With r2SCAN+rVV10, we obtain for a wurtzite-type Zn0.67Mg0.33O(0001) capacitor with Al-terminated NiAl(001) electrodes at zero bias (8 cation planes thick, ordered alloy with zigzag chains of the rarer cation, CsCl-type NiAl strained to fit the film, single domain, at the interface that the polarization points toward) (remark: not checked against measurements; an interface reacted; the film reconstructed here) a N_contacts/A for O(film)–Al(electrode) of 7.3 per nm², a d_min(O_film–Al_electrode) of 1.76 Å, a mean contact distance between the film's oxygen and the electrode's aluminum atoms of 1.80 Å, a N_contacts/A for Zn(film)–Al(electrode) of 7.3 per nm², a d_min(Zn_film–Al_electrode) of 2.61 Å and a mean contact distance between the film's zinc and the electrode's aluminum atoms of 2.70 Å.